r²SCAN predicts that Be in an interstitial position in C1 Mo1 V1 (P3m1) has a change in total magnetization of the cell upon insertion of one Be atom of 0.00 Bohr magnetons.
r²SCAN+rVV10 predicts that Be in an interstitial position in Cd2 S1 Se2 Zn1 (Cmc2<sub>1</sub>) has a change in total magnetization of the cell upon insertion of one Be atom of 0.00 Bohr magnetons.
PBEsol gives Be in an interstitial position in gamma-Ni<sub>31</sub>Si<sub>12</sub> a change in total magnetization of the cell upon insertion of one Be atom of 0.00 Bohr magnetons.